- Fe4Co (110) in I4/m, No. 87, 8.9 Å thick layer: GGA-PBEsol net magnetic moment μ 2.50 μ_B/atom
- Fe2Co (100) in Fmmm, No. 69, 4.2 Å thick layer: GGA-PBEsol net magnetic moment μ 2.46 μ_B/atom
- Co, (0001)-oriented slab, t ≈ 8 Å, outermost Co atoms replaced with Fe: GGA-PBE net magnetic moment μ 2.03 μ_B/atom
- Ni in Fm-3m, (111) surface, 6.0 Å film: DFT-LDA (remark: doubtful) net magnetic moment μ 0.72 μ_B/atom
- La3Ti2AlO9 in P-3m1, No. 164: GGA-PBE net magnetic moment μ 0.06 μ_B/atom
- MgCoO2 (100) in Pmn2_1, No. 31, 6.6 Å thick layer: r²SCAN (remark: not the ground state) net magnetic moment μ 0.75 μ_B/atom
- CuNi3, (111)-oriented slab, approximately 8 Å thick: AM05 net magnetic moment μ 0.40 μ_B/atom
- CaMn2P2 in P-3m1, (11-20) surface, 7.5 Å film: r²SCAN net magnetic moment μ 1.19 μ_B/atom
- BeCo in Pm-3m: rSCAN net magnetic moment μ 0.23 μ_B/atom
- GdY in P-6m2, No. 187: GGA-PBEsol net magnetic moment μ 3.83 μ_B/atom
- YMn2GeC in Cmcm, (100) surface, 5.6 Å film: GGA-PBEsol net magnetic moment μ 0.72 μ_B/atom
- TiCrN2 (110) in P4/mmm, No. 123, 6.2 Å thick layer: GGA-PBEsol net magnetic moment μ 0.68 μ_B/atom